NbMoS3Se (No. 156) / rev-vdW-DF2 / near-Fermi-level density of states (DOS, window half-width ≈ 0.2 eV): 0.463 states/eV per atom
Ni6SiSe2 (No. 107) / PBEsol / E_form: -0.39 eV atom⁻¹